{"compound": "AgFeF5", "space_group": "C2/c", "method": "r2SCAN+U", "opposite-spin valence band edge below the VBM [eV]": 0.19, "E_CBM(opposite spin) − E_CBM [eV]": 1.90}
{"compound": "HfNb3", "space_group": "Cmcm", "method": "r2SCAN", "bare Drude plasma energy [eV]": 5.25, "lowest bare plasma energy over all polarisations [eV]": 5.05, "lowest volume plasmon energy Ep [eV]": 13.23, "LSPR quality factor −ε′/ε″ (λ = 633 nm)": 0.64, "fraction of incident sunlight absorbed by an opaque specimen [%]": 31, "visible transmittance T_vis at a film thickness of 10 nm [%]": 30}
{"compound": "NbNiIr2", "space_group": "P4/mmm", "method": "r2SCAN", "modulus of the Ni atomic spin moment with SO coupling [μB]": 0.46, "modulus of the Ir atomic spin moment with SO coupling [μB]": 0.19, "total spin magnetization with SOC [μB per formula unit]": 0.69}
{"compound": "Mg2Pt3Al5", "space_group": "Cmc2_1", "method": "r2SCAN", "avg. Bader vol. (Mg) [Å³]": 5.9, "avg. Bader vol. (Pt) [Å³]": 37.2, "avg. Bader vol. (Al) [Å³]": 8.5}